| formula | space group | case | theory | remark | nuclear quadrupole coupling constant (NQCC) of gallium-69 [MHz] | ∫(ρ↑ − ρ↓) dV over the atom's Voronoi cell [electrons] |
|---|---|---|---|---|---|---|
| alpha-GaN | - | germanium–lithium defect pair (Ge_{Ga}–Li_{Ga}), charge 0, spin 1/2, about Cs symmetry, nucleus: Ga with 4 N at 1.93 to 1.96 Å, 1.94 Å from the atom with the most spin, mean of 2 alike | PBEsol on HSE06 geometries | - | 13.6 | -0.002 |
| β-Ga2O3 | C2/m | In on Ga's site next to interstitial O, charge -1, spin 1/2, on the Ga site with 6 O at a mean 2.00 Å, about C1 symmetry, nucleus: Ga with 6 O at 1.85 to 2.10 Å, 3.36 Å from the atom with the most spin | DD-PBE0 on HSE06 geometries | this charge is never the stable one | -25.7 | -0.002 |